Computed values

Formula  System  Functional  Remark  Surface segregation energy from a substitutional site in bulk Mo, solute at its most stable site on either fracture surface (negative if bound) [eV]
Sn solute atom at the [1-10]-axis Σ3 symmetric tilt CSL boundary on the (112) plane of bcc Mo  one solute atom per 0.73 nm²  DFT-r2SCAN  not checked against measurements  -2.60